First-principles data

[r2SCAN-D4//ωB97X-D3(BJ)] the product complex of the gas-phase ligand exchange SnH3Cl + AlH3 → SnH4 + AlH2Cl, singlet (remark: not checked against measurements): enthalpy at 298 K with respect to the infinitely separated reactants = -111.2 kJ/mol
[r2SCAN-D4//ωB97X-D3(BJ)] the product complex of the gas-phase protolysis GeCl2(NH2)2 + NH3 → GeCl(NH2)3 + HCl, singlet (remark: not checked against measurements): enthalpy at 298 K with respect to the infinitely separated reactants = 17.2 kJ/mol
[r2SCAN-D4//ωB97X-D3(BJ)] reactant complex of the gas-phase protolysis Co(Me-amd)2 + HCl → Co(Me-amd)Cl + HMe-amd, quartet; HMe-amd: N,N'-dimethylacetamidine, Me-amd: N,N'-dimethylacetamidinate (remark: not checked against measurements): enthalpy at 298 K with respect to the infinitely separated reactants = -45.9 kJ/mol
[PW6B95-D3(BJ)//ωB97X-D3(BJ)] reactant complex of the gas-phase abstraction Rh(Me-amd)(CO)2 + Br → Rh(CH3NC(CH3)NCH2)(CO)2 + HBr, doublet; Me-amd: N,N'-dimethylacetamidinate (remark: not checked against measurements): enthalpy at 298 K with respect to the infinitely separated reactants = -140.2 kJ/mol
[r2SCAN-D4//ωB97X-D3(BJ)] reactant complex of the gas-phase abstraction Ru(EtCp)2 + F → Ru(cyclo[C(CH2CH2)CHCHCHCH])(EtCp) + HF, doublet (remark: not checked against measurements): enthalpy at 298 K with respect to the infinitely separated reactants = -196.3 kJ/mol
[r2SCAN-D4//ωB97X-D3(BJ)] reactant complex of the protolysis reaction WO2Cl2 + (CH3)2NNH2 → WO2(CH3N(CH3)NH)Cl + HCl in the gas phase, singlet (remark: not checked against measurements): enthalpy at 298 K with respect to the infinitely separated reactants = -98.8 kJ/mol
[PBE0-D3(BJ)//ωB97X-D3(BJ)] pre-reactive complex of the abstraction ScBr3 + GeH3 → ScBr2 + GeH3Br in the gas phase, doublet (remark: not checked against measurements): enthalpy at 298 K with respect to the infinitely separated reactants = -57.5 kJ/mol
[PW6B95-D3(BJ)//ωB97X-D3(BJ)] Ga(C2H5)3···CH3SH precursor complex on the gas-phase protolysis pathway to Ga(C2H5)2(CH3S) + C2H6, singlet (remark: not checked against measurements): enthalpy at 298 K with respect to the infinitely separated reactants = -45.7 kJ/mol
[PBE0-D3(BJ)//ωB97X-D3(BJ)] WOCl4···PH3 precursor complex on the gas-phase protolysis pathway to WO(PH2)Cl3 + HCl, singlet (remark: not checked against measurements): enthalpy at 298 K with respect to the infinitely separated reactants = -46.8 kJ/mol
[PW6B95-D3(BJ)//ωB97X-D3(BJ) (ωB97X-V for some structures)] RC of the gas-phase protolysis Ni(acac)2 + (CH3)3CNH2 -> Ni((CH3)3CNH)(acac) + Hacac, triplet; Hacac: acetylacetone (enol), acac: acetylacetonate (remark: not checked against measurements; a ground state's spin is unsure): enthalpy at 298 K with respect to the infinitely separated reactants = -88.1 kJ/mol
[PBE0-D3(BJ)//ωB97X-D3(BJ)] the product complex of the gas-phase reaction Ru(C2H5)Cp(CO)2 + Si(OH)3(Si(OH)3) → Ru(Si(OH)3)(C2H5)(CO)2 + Si(OH)3(cyclo[CHCHCHCHCH]), singlet; second reactant: a molecular model of an oxygen vacancy, which is an Si-Si bond; surface modeled: silica (remark: not checked against measurements): enthalpy at 298 K with respect to the infinitely separated reactants = -27.2 kJ/mol
[ωB97M-V//ωB97X-D3(BJ)] the product complex of the gas-phase ligand exchange RhCl3 + GeH4 → RhHCl2 + GeH3Cl, singlet (remark: not checked against measurements; a ground state's spin is unsure): enthalpy at 298 K with respect to the infinitely separated reactants = -181.2 kJ/mol
[r2SCAN-D4//ωB97X-D3(BJ)] intermediate complex in the ligand exchange Co(CH2CHCH2)(CO)3 + Al(CH3)3 → Co(CH3)(CO)3 + Al(CH2CHCH2)(CH3)2 in the gas phase, singlet, with both the old and the new bonds (remark: not checked against measurements): enthalpy at 298 K with respect to the infinitely separated reactants = 53.7 kJ/mol
[r2SCAN-D4//ωB97X-D3(BJ)] reactant complex of the gas-phase abstraction MoH2(EtCp)2 + OH → MoH2(cyclo[C(CHCH3)CHCHCHCH])(EtCp) + H2O, doublet (remark: not checked against measurements): enthalpy at 298 K with respect to the infinitely separated reactants = -156.9 kJ/mol
[ωB97M-V//ωB97X-D3(BJ)] the product complex of the gas-phase protolysis Rh(CH2CHCH2)3 + PH3 → Rh(CH2CHCH2)2(PH2) + CH3CHCH2, singlet (remark: not checked against measurements): enthalpy at 298 K with respect to the infinitely separated reactants = -44.8 kJ/mol
[PW6B95-D3(BJ)//ωB97X-D3(BJ)] reactant complex of the gas-phase ligand exchange SiH2(CH3)(N(CH3)2) + Al(CH3)3 → SiH(CH3)2(N(CH3)2) + AlH(CH3)2, singlet (remark: not checked against measurements): enthalpy at 298 K with respect to the infinitely separated reactants = -98.2 kJ/mol